First-principles data

Q: What does PBEsol give for Li₂NbO₆Sb (No. 148) (+1% uniaxial strain parallel to [112̄0])?
A: The energy difference ΔE with respect to the unstrained lattice is 0.701 meV/atom and the tension-positive uniaxial stress is 2.174 GPa.

Q: What does LDA give for MoW (No. 65) (ε_biax = +1.6% in the (100) plane) (remark: doubtful)?
A: The energy difference ΔE with respect to the unstrained lattice is 13.02 meV/atom.

Q: What does rigid-ion Morse (force field) give for MgO₆Zn₅ (No. 8) (ε_biax = -1.2% in the (001) plane)?
A: The energy difference ΔE with respect to the unstrained lattice is 1.961 meV/atom and the direction-averaged in-plane stress σip (positive for tension) is -2.294 GPa.

Q: What does PET-OMat-S (machine-learned potential) give for O₆Pb₂TiZr (No. 99) (biaxially strained by -3% in the (001) plane, cell otherwise fixed)?
A: The energy difference ΔE with respect to the unstrained lattice is 24.90 meV/atom and the direction-averaged in-plane stress σip (positive for tension) is -9.998 GPa.

Task: estimate the LDA result for CdGe₂I₆ (No. 164) (ε_biax = +3% in the (0001) plane).
Answer: energy difference ΔE with respect to the unstrained lattice 9.135 meV/atom and direction-averaged in-plane stress σip (positive for tension) 1.426 GPa

Q: What does GFN1-xTB (tight binding) give for fluorite-type CoSi2 (Fm-3m) (-0.5% uniaxial strain along [111])?
A: The energy difference ΔE with respect to the unstrained lattice is 0.135 meV/atom and the tension-positive uniaxial stress is -0.718 GPa.

Q: What does SevenNet-0 (machine-learned potential) give for MgHf2O5 (Cmcm) (+1% biaxial strain in the (010) plane)?
A: The energy difference ΔE with respect to the unstrained lattice is 2.025 meV/atom and the direction-averaged in-plane stress σip (positive for tension) is 2.388 GPa.

Q: What does PET-OMat-S+D3(BJ) (machine-learned potential) give for AlGaPSb (No. 25) (ε_biax = +1% in the (010) plane)?
A: The energy difference ΔE with respect to the unstrained lattice is 1.884 meV/atom and the direction-averaged in-plane stress σip (positive for tension) is 1.259 GPa.

Q: What does PET-MAD-S 1.6+D3(BJ) (machine-learned potential) give for BaHfN₂ (No. 160) (ε_biax = +2.4% in the (0001) plane)?
A: The energy difference ΔE with respect to the unstrained lattice is 13.00 meV/atom and the direction-averaged in-plane stress σip (positive for tension) is 4.293 GPa.

Q: What does PBEsol give for Al₂AsP (No. 160) (-1.5% strain along [11̄00], no Poisson relaxation)?
A: The energy difference ΔE with respect to the unstrained lattice is 2.297 meV/atom and the tension-positive uniaxial stress is -2.215 GPa.

Task: estimate the MACE-MPA-0 (machine-learned potential) result for O₄TiV (No. 7) (+0.5% uniaxial strain parallel to [001]).
Answer: energy difference ΔE with respect to the unstrained lattice 0.149 meV/atom and tension-positive uniaxial stress 0.941 GPa

Q: What does PET-OMat-S (machine-learned potential) give for C₅HfTi₃W (No. 160) (biaxially strained by -1.5% in the (0001) plane, cell otherwise fixed)?
A: The energy difference ΔE with respect to the unstrained lattice is 10.05 meV/atom and the direction-averaged in-plane stress σip (positive for tension) is -10.25 GPa.